Pb(O2)Br2 (space group C2/m)
functional: r²SCAN+rVV10
shortest O–O distance: 1.21 angstrom
Pb–Br nearest-neighbor distance: 3.03 angstrom

Zr3Co2Ga4 (space group P-6)
functional: r2SCAN
Co–Ga nearest-neighbor distance: 2.50 angstrom
shortest Ga–Ga distance: 2.60 angstrom
Zr–Co nearest-neighbor distance: 2.67 angstrom

Ti4Zn2In5 (space group P2/m)
functional: r2SCAN
shortest Zn–Zn distance: 2.50 angstrom
Ti–Zn nearest-neighbor distance: 2.72 angstrom
Zn–In nearest-neighbor distance: 2.76 angstrom
shortest In–In distance: 2.94 angstrom

La4SiBr6 (space group Pbam)
functional: r²SCAN+rVV10
La–Si nearest-neighbor distance: 2.90 angstrom
La–Br nearest-neighbor distance: 3.04 angstrom

CsNaLiBr3 (space group Cmcm)
functional: r²SCAN+rVV10
Li–Br nearest-neighbor distance: 2.49 angstrom
Na–Br nearest-neighbor distance: 2.86 angstrom
Cs–Br nearest-neighbor distance: 3.62 angstrom

Mo2Ni3Ir4 (space group C2/m)
functional: r2SCAN
shortest Ir–Ir distance: 2.57 angstrom
Mo–Ni nearest-neighbor distance: 2.59 angstrom
Ni–Ir nearest-neighbor distance: 2.62 angstrom

Na2PuSnCl8 (space group P2/m)
functional: r²SCAN+U
Sn–Cl nearest-neighbor distance: 2.57 angstrom
Pu–Cl nearest-neighbor distance: 2.66 angstrom
Na–Cl nearest-neighbor distance: 2.74 angstrom

Ag2PuI6 (space group R3)
functional: r²SCAN+rVV10
Ag–I nearest-neighbor distance: 3.00 angstrom
Pu–I nearest-neighbor distance: 3.01 angstrom

DyReB4 (space group Pbam)
functional: r2SCAN
shortest B–B distance: 1.74 angstrom
Re–B nearest-neighbor distance: 2.32 angstrom
Dy–B nearest-neighbor distance: 2.66 angstrom

ScRuZn (space group I4mm)
functional: r2SCAN
Ru–Zn nearest-neighbor distance: 2.64 angstrom
Sc–Zn nearest-neighbor distance: 2.74 angstrom

TaCr2Si6 (space group C222)
functional: r2SCAN
Cr–Si nearest-neighbor distance: 2.43 angstrom
shortest Si–Si distance: 2.43 angstrom
Ta–Si nearest-neighbor distance: 2.56 angstrom

TlBaIO6 (space group P-31c)
functional: r2SCAN
I–O nearest-neighbor distance: 1.89 angstrom
Tl–O nearest-neighbor distance: 2.26 angstrom
Ba–O nearest-neighbor distance: 2.71 angstrom

SrMgAl3 (space group I-4m2)
functional: r2SCAN
shortest Al–Al distance: 2.62 angstrom
Mg–Al nearest-neighbor distance: 2.77 angstrom
Sr–Al nearest-neighbor distance: 3.42 angstrom

Ba4N2ICl (space group R-3m)
functional: r²SCAN+rVV10
Ba–N nearest-neighbor distance: 2.79 angstrom
Ba–Cl nearest-neighbor distance: 3.31 angstrom
Ba–I nearest-neighbor distance: 3.62 angstrom

La3RuC3 (space group Cmcm)
functional: r2SCAN
Ru–C nearest-neighbor distance: 1.90 angstrom
La–C nearest-neighbor distance: 2.55 angstrom

Ho2Au (space group Pnma)
functional: r2SCAN
Ho–Au nearest-neighbor distance: 2.86 angstrom